Computed values

Within GGA-PBEsol, orthorhombic Ag2CdTiS2Te2 [Fmm2, no. 42] is found to have a mean atomic volume of 26.3 Å3/atom.